Computed values

crystal & space group & system & functional & theoretical smallest direct gap [eV] \\
\hline
Lu2Zr2O7 & C2/m & (110) surface, 10.9 Å film & HSE06 & 5.024 \\